According to r²SCAN ΔSCF, an O atom (neighbours Ga at 1.85 Å (which has 4 O), Ga at 1.97 Å (5 O), In at 2.07 Å (4 O)) in amorphous InGaO_x (In/Ga = 1/5) (quenched structure 7, no defects) (remark: not checked against measurements; a learned potential made the glass) has a XPS chemical shift ΔE_b of the O 1s level relative to its mean in the defect-free film of 0.22 eV.